MgO, (Vac_Mg–N_O) defect complex, charge -1, S = 1, approximately C2v symmetry
functional: PBEsol on HSE06 geometries
total spin-up minus spin-down population of the Mg atoms: 0.07 electrons
total spin-up minus spin-down population of the N atoms: 1.44 electrons
total spin-up minus spin-down population of the O atoms: 0.49 electrons